Computed values

According to r²SCAN, an O interstitial defect (O_i) in TiB2 [P6/mmm] (lowest-energy site, O coordinated by 1 B) has a minimum O-B distance of 1.41 Å and a separation of the oxygen atom from the closest ideal O-neighboring boron lattice site of 1.21 Å.